Formula & Symmetry & Functional & Result \\
\hline
cubic gallium & Fm-3m & r²SCAN+rVV10 & magnetic moment 0.00 μB per atom \\
tetragonal MnNi2 & I41/amd & DFT-r2SCAN & formation energy -0.19 eV per atom \\